## AuIn2 [Fm-3m], -0.5% uniaxial strain along [001]
DFT (PBE) results
N(E) within ~0.2 eV of EF: 0.351 states/eV per atom
mean Fermi velocity ⟨vF⟩: 11.63 10⁵ m/s
energy relative to the unstrained structure: 0.074 meV per atom
uniaxial stress (tension positive): -0.185 GPa

## MoTa [Cmmm, No. 65]
WC results
N(E) within ~0.2 eV of EF: 0.661 states/eV per atom
mean Fermi velocity ⟨vF⟩: 6.982 10⁵ m/s
orientationally averaged unscreened plasma frequency: 8.049 eV
orientation-averaged ρλ product: 6.437 10⁻¹⁶ Ω m²

## antifluorite Mg2Sn [Fm-3m], +2% biaxial strain in the (001) plane
DFT (r2SCAN) results
N(E) within ~0.2 eV of EF: 0.035 states/eV per atom
energy relative to the unstrained structure: 6.066 meV per atom
half-trace of the in-plane stress tensor (compression negative): 1.805 GPa

## H-phase AlCTi2, +1.5% equibiaxial strain in (0001), other strain components zero
DFT (PBE) results
N(E) within ~0.2 eV of EF: 0.348 states/eV per atom
energy relative to the unstrained structure: 6.614 meV per atom
half-trace of the in-plane stress tensor (compression negative): 5.115 GPa

## Pd [Fm-3m], -1.2% uniaxial strain along [001]
DFT (r2SCAN) results
N(E) within ~0.2 eV of EF: 2.049 states/eV per atom
mean Fermi velocity ⟨vF⟩: 2.932 10⁵ m/s
orientationally averaged unscreened plasma frequency: 7.304 eV
free-carrier plasma energy in the ab plane: 7.304 eV
intraband plasma energy for polarisation parallel to the c axis: 7.304 eV
orientation-averaged ρλ product: 4.405 10⁻¹⁶ Ω m²
measured: unstrained Pd (Fm-3m): plasma energy = 5.67 eV (from infrared Drude fit, optical), plasma energy = 5.5 eV, plasma energy = 6.5 eV (crystalline, Drude fit)

## A15 Mo3Al [Pm-3n]
BLYP results
N(E) within ~0.2 eV of EF: 0.490 states/eV per atom

## NaCl-type cadmium selenide
AM05 results
remark: doubtful
N(E) within ~0.2 eV of EF: 0.192 states/eV per atom

## YSe (yttrium monoselenide) [Fm-3m, No. 225], cell parameters taken from YS
DFT (PBEsol) results
N(E) within ~0.2 eV of EF: 0.416 states/eV per atom
mean Fermi velocity ⟨vF⟩: 9.733 10⁵ m/s